Computed values

Cu4 Hg2 S5 Si2 Te3 [Pm, monoclinic] was studied in PET-MAD-S 1.6+D3(BJ) (machine-learned potential), where its average volume per atom equals 22.0 Å^3/atom.
TaNb7As2P6 [Cm] was studied in r²SCAN+SOC, where its electronic density of states near the Fermi level (within about 0.4 eV) equals 0.224 states/eV per atom.
Within r²SCAN+rVV10, a neutral interstitial H atom in Sn2 Te3 [R-3m, rhombohedral] (35 atoms/cell) is found to have a displacement d_max of the most displaced host atom of 0.205 Å.
Within r²SCAN-L, Cd3 S2 Te2 Zn1 [P3m1, trigonal] is found to have a calculated E_g of 0.44 eV.
Cr at the Mo position (site 1 of 2) in ordered NbW0.25Mo0.75 [P4/mmm, tetragonal] (substituted fraction x = 1/12) was studied in DFT-r2SCAN, where its electronic density of states near the Fermi level (within about 0.4 eV) equals 0.712 states/eV per atom.
The (100) surface of WP2 (tungsten diphosphide) [Cmc21, orthorhombic] (thickness t = 7.9 Å) was studied in DFT-HSE06, where its electronic density of states near the Fermi level (within about 0.2 eV) equals 0.511 states/eV per atom.
Ag2 Cu1 Mg1 [Fm-3m, cubic] was studied in rev-vdW-DF2 (remark: doubtful: it includes the strain energy of another functional's geometry), where its heat of formation equals -0.04 eV/atom.
Fe5 Ni3 [Cmmm, orthorhombic] was studied in DFT-PBEsol, where its electronic density of states near the Fermi level (within about 0.4 eV) equals 1.170 states/eV per atom, its spin polarization near the Fermi level equals -11.26 % and its largest local spin magnetic moment μ_spin equals 2.448 μB.
Br at the O position in rock-salt strontium oxide (substituted fraction x = 1/16) was studied in PBEsol+D3(BJ) (remark: doubtful: the moment doesn't fit the electron count, so bands are partly filled on this k-mesh), where its net μ_spin per cell equals 0.777 μB and its largest local spin magnetic moment μ_spin equals 0.049 μB.
The (10-10) surface of Al2 Ir3 Mn1 [P-3m1, trigonal] (thickness t = 11.0 Å) was studied in optB88-vdW, where its electronic density of states near the Fermi level (within about 0.2 eV) equals 0.559 states/eV per atom, its spin polarization near the Fermi level equals 18.21 % and its largest local spin magnetic moment μ_spin equals 3.349 μB.
Within DFT-r2SCAN, Ag3 Al4 Mg2 Pd1 [P1, triclinic] is found to have an electronic density of states near the Fermi level (within about 0.4 eV) of 0.263 states/eV per atom and a mixing enthalpy with respect to C2/m MgAg2Al2 and C2/m MgPd2Al2 of -11.50 meV/atom.
An atomically thin sheet of Hf2 S4 Se2 Zr1 [C2, monoclinic] (N = 2 layers) was studied in DFT-r2SCAN, where its electron affinity χ equals 5.14 eV.